Simulation summary

Crystal & Symmetry & Case & Functional & Remark & Surface energy [J/m2] \\
\hline
(1 1 0)-oriented Hf$_2$RuZn surface & P4/mmm & 9.1 Å thin film & r2SCAN meta-GGA & - & 1.94 \\
NaNiO2 & Pmmn & (010) surface, 11.3 Å film & r²SCAN+rVV10 & - & 0.42 \\
(1 0 0)-oriented ZrPd$_5$Ag$_2$ surface & I4/mmm & 8.1 Å thin film & DFT (PBEsol) & - & 1.75 \\
(0 1 0)-oriented InGa$_3$AlSb$_5$ surface & Cm & 8.8 Å thin film & DFT (PBEsol) & - & 0.54 \\
(1 0 0)-oriented Ta$_5$Co surface & Cmmm & 9.1 Å thin film & DFT (PBEsol) & - & 2.50 \\
(0 0 1)-oriented PdAg$_2$ surface & Pnma & 9.1 Å thin film & MACE-MPA-0 (machine-learned potential) & - & 0.92 \\
(10-11)-oriented Ta$_2$Nb$_5$Co$_6$ surface & R-3m & 4.2 Å thin film & r2SCAN meta-GGA & - & 2.87 \\
(1 1 0)-oriented ScZrP$_2$ surface & P4/mmm & 5.2 Å thin film & PET-OMAD-S (machine-learned potential) & - & 0.94 \\
(1 1 0)-oriented BiAsSe surface & Pnma & 5.2 Å thin film & r2SCAN meta-GGA & - & 0.27 \\
Hf3VAl2C2 & P3m1 & (11-20) surface, 7.9 Å film & r2SCAN meta-GGA & doubtful & 2.27 \\
RaAg2SnSe4 & I222 & (010) surface, 11.3 Å film & HISS & doubtful: it includes the strain energy of another functional's geometry & 0.22 \\
(11-20)-oriented Cd$_3$HgZnS$_5$ surface & R3m & 8.1 Å thin film & HSE06 hybrid DFT & - & 0.32 \\
(1 0 0)-oriented TiIr$_2$ surface & Cmmm & 3.8 Å thin film & DFT-LDA & doubtful: it includes the strain energy of another functional's geometry & 3.71 \\
Sc2Cu2In & P4/mbm & (100) surface, 7.1 Å film & HSE06 hybrid DFT & doubtful: it includes the strain energy of another functional's geometry & 1.52 \\
(1 0 0)-oriented Sc$_3$Pt$_2$Al surface & Immm & 5.3 Å thin film & PET-OMat-S (machine-learned potential) & - & 1.36 \\
(0 0 1)-oriented Ni$_5$GeAs$_2$ surface & Immm & 16.8 Å thin film & PET-OMat-S (machine-learned potential) & - & 1.06 \\
(0 1 0)-oriented BaHOBr surface & Pnma & 8.6 Å thin film & DFT (PBEsol) & - & 0.27 \\
(1 1 0)-oriented Nb$_5$Mo$_4$Al surface & P4/mmm & 9.1 Å thin film & HSE06 hybrid DFT & doubtful: it includes the strain energy of another functional's geometry & 2.65 \\
InAl3P2Sb2 & P3m1 & (11-20) surface, 10.4 Å film & SCAN+rVV10 & doubtful: it includes the strain energy of another functional's geometry & 0.66 \\
(0 1 0)-oriented ScTaCo$_2$Bi$_2$ surface & Pmn2$_1$ & 8.6 Å thin film & DFT (PBEsol) & - & 1.86 \\
(1 1 0)-oriented Zr$_4$NiZn$_3$ surface & P4/mmm & 11.5 Å thin film & HISS & doubtful: it includes the strain energy of another functional's geometry & 1.80 \\
(0 1 0)-oriented CuSn$_2$As$_3$ surface & Cc & 6.2 Å thin film & r²SCAN+D3(BJ) & - & 0.80 \\
(1 0 0)-oriented Sc$_5$AsSe$_4$ surface & Immm & 7.6 Å thin film & r2SCAN meta-GGA & - & 1.03 \\
(1 1 0)-oriented MgNbOsGa surface & F-43m & 19.9 Å thin film & MS1 & doubtful: it includes the strain energy of another functional's geometry & 2.06 \\
(10-10)-oriented rhombohedral Ni$_3$Se$_2$ surface & R32 & 8.6 Å thin film & HSE06 hybrid DFT & doubtful: it includes the strain energy of another functional's geometry & 0.86 \\
(1 0 0)-oriented Sr$_2$HfS$_4$ surface & Pbam & 18.2 Å thin film & HSE06 hybrid DFT & - & 0.84 \\
KRhSe2 & P-3m1 & (10-10) surface, 13.2 Å film & r2SCAN meta-GGA & - & 0.50 \\
(1 1 0)-oriented PtGaAl$_4$ surface & I4$_1$/amd & 4.2 Å thin film & PET-OMat-S (machine-learned potential) & - & 1.06 \\
(1 0 0)-oriented TaW$_3$Mo$_4$ surface & Immm & 7.9 Å thin film & r2SCAN meta-GGA & - & 3.82 \\
monoclinic Ge₃SSeTe & Cm & (010) slab, 7.9 Å thick film & r2SCAN meta-GGA & doubtful: it includes the strain energy of another functional's geometry & 0.16 \\
(1 0 0)-oriented Y$_2$ScIn$_2$ surface & P4/mbm & 3.9 Å thin film & DFT (PBEsol) & - & 1.41 \\
(1 1 0)-oriented Fr$_2$Ni$_3$Te$_4$ surface & Fmmm & 11.4 Å thin film & DFT (PBEsol) & - & 0.56 \\